With DFT-r2SCAN, we obtain for YOI in P4/nmm an electron effective mass m* of 1.62 m₀.
With DFT-PBEsol, we obtain for Sn2Zn3O5 in Imm2 an electron effective mass m* of 0.51 m₀.
Calculations on vacancy-ordered double perovskite Cs2TeCl6 in Fm-3m (+1% biaxial strain in the (001) plane) with GLLB-SC yield an electron effective mass m* of 0.82 m₀.
Calculations on rhombohedral V3Na2Cl8 in R-3m with DFT-PBEsol (remark: not the ground state) yield an electron effective mass m* of 1.38 m₀.
Calculations on orthorhombic PbAg2GeTe4 in Ama2 (under biaxial strain of -1.6% in the (001) plane) with DFT-r2SCAN yield an electron effective mass m* of 0.84 m₀.
Experiment gives unstrained TiO2 (anatase, I41/amd) an electron mass of 1 m_e (approximate). Calculations on anatase (TiO2) (under biaxial strain of -2% in the (110) plane) with DFT-PBEsol yield an electron effective mass m* of 0.54 m₀.
Calculations on orthorhombic Ti2CaBaO6 in Amm2 with DFT (LDA) yield an electron effective mass m* of 0.65 m₀.
With PW91, we obtain for triclinic Li4TeO5 in P-1 (under biaxial strain of -3% in the (010) plane) an electron effective mass m* of 0.70 m₀.